At the DFT (r2SCAN) level, trigonal LiPdRhF6 (P-31c) shows a net magnetization of 0.0 Bohr magnetons per atom.

According to r²SCAN+U, Ba2CuMgV2F14 (C2/c) has a V/N of 13 Å³ per atom.

According to DFT (r2SCAN), monoclinic LiHo3Ge2O8F2 (C2/c) has an energy separation ΔE to the next valence band of 0.00 eV.

According to r²SCAN shifted to the HSE06 gap, triclinic Ca2AgTeO6 (P1) has a long-wavelength index of refraction of 2.16, a high-frequency dielectric constant of 4.68, an index of refraction at 589 nm of 2.84, a birefringence Δn at long wavelengths of 0.339, a 589 nm birefringence of 1.902 and an optical absorption edge at 1 μm⁻¹ (direct transitions only) of 2.05 eV.

At the DFT (r2SCAN) level, monoclinic VAl13 (C2/m) shows an imaginary dielectric function ε2 (interband only) at 0.5 eV of 155, an imaginary dielectric function ε2 (interband only) at 0.75 eV of 124, an imaginary dielectric function ε2 (interband only) at 1 eV of 104, an imaginary dielectric function ε2 (interband only) at 1.25 eV of 85, an imaginary dielectric function ε2 (interband only) at 1.5 eV of 68 and an imaginary dielectric function ε2 (interband only) at 2 eV of 46.

According to DFT (r2SCAN), TlBH4 (F-43m) has a Tl 6s orbital occupancy per atom of 2.0, a Tl 6s-band center vs. VBM (occupied states) of -2.39 eV, a Tl 6p orbital occupancy per atom of 0.4, a Tl 6p-band center vs. VBM (occupied states) of -3.25 eV, a B 2p orbital occupancy per atom of 2.8 and a B 2p-band center vs. VBM (occupied states) of -1.66 eV.

At the DFT (r2SCAN) level, tetragonal Hf3CrNi12 (P4/mmm) shows a Hf 5d orbital occupancy per atom of 3.3, an EF-referenced center of mass of the occupied Hf 5d partial DOS of -3.46 eV, a Cr 3d orbital occupancy per atom of 5.0, an EF-referenced center of mass of the occupied Cr 3d partial DOS of -2.33 eV, a Ni 3d orbital occupancy per atom of 8.9 and an EF-referenced center of mass of the occupied Ni 3d partial DOS of -2.20 eV.

According to r²SCAN+U, CoAl2O4 (P3m1) has a heat of formation of -2.8 eV per atom. Experiment gives CoAl2O4 (Fd-3m) a formation enthalpy of -1948.9 kJ/mol, or -2.8856 eV/atom (298 K).

According to r²SCAN+U, βI-Li2CoSiO4 has a net magnetization of 0.0 Bohr magnetons per atom.

According to r²SCAN+rVV10, orthorhombic Cs2MgS2 (Ibam) has a Mg NQCC (absolute value) of 4.20 MHz, a maximum magnesium nuclear quadrupole resonance (NQR) frequency of 1.26 MHz, a principal component of the electric field gradient at the sulfur site of -1.62 ×10²¹ V/m², an asymmetry parameter of the electric field gradient at S of 0.34, a S NQCC (absolute value) of 2.72 MHz and a maximum sulfur nuclear quadrupole resonance (NQR) frequency of 1.39 MHz.

At the DFT (r2SCAN) level, tetragonal PrCoGe3 (I4mm) shows a reflectance at a wavelength of 450 nm of 52 %, a reflectance at a wavelength of 550 nm of 59 %, a reflectance at a wavelength of 633 nm of 58 % and a reflectance at a wavelength of 650 nm of 58 %.

At the DFT (r2SCAN) level, cubic Fe5Si3 (Im-3m) shows a μ_Si of -0.04 Bohr magnetons.